Calculated properties

Compound  Space group  Theory  Volume [Å³ per atom]
monoclinic ZrTiS4  P21/m, No. 11  PET-OMAD-S+D3(BJ) (machine-learned potential)  17.4
monoclinic In4GaP5  Cm, No. 8  MACE-MPA-0+D3(BJ) (machine-learned potential)  24.8
rhombohedral Cs2Rb2Au7Sn2  R3m, No. 160  r2SCAN  31.1
NbWHf2O8  Pm  r2SCAN  12.1
Cs4CdAsP  R3m  PBEsol  44.7
trigonal Cd2PI  P3m1, No. 156  PET-MAD-S 1.6 (machine-learned potential)  31.9
tetragonal Lu2SeS  P4/mmm, No. 123  PET-OMAD-S (machine-learned potential)  20.5
orthorhombic InGaPAs  I212121, No. 24  SevenNet-0 (machine-learned potential)  24.8